{"compound": "intermetallic MnFePt6", "space_group": "P4/mmm, tetragonal", "method": "DFT (PBEsol)", "remark": "doubtful: it includes the strain energy of another functional's geometry", "formation energy per atom [eV/atom]": -0.2}
{"compound": "In4Ga3AlN8", "space_group": "P-4", "method": "PET-MAD-S 1.6 (machine-learned potential)", "formation energy per atom [eV/atom]": -0.5}